Simulation summary

Within r²SCAN, the (121) surface of Ca3GeO [Pnma] (ending in 4 Ca over Ca) (remark: The ionisation energy lies outside the usual range, so it may be wrong) is found to have a specific surface energy of 0.9 J m⁻².
Within r²SCAN+U, the (1 0 0) surface of GeVO4 [I41md, No. 109] (top layer O, then GeVO2) is found to have a specific surface energy of 0.9 J m⁻².
The (0 1 0) surface of monoclinic cesium trichlorostannate (top layer half a plane of Cs, then SnCl) was studied in r²SCAN+rVV10, where its specific surface energy equals 0.2 J m⁻².
The (1 0 0) surface of cubic scandium trifluoride (top layer half a plane of F, then ScF2) was studied in r²SCAN, where its specific surface energy equals 0.7 J m⁻².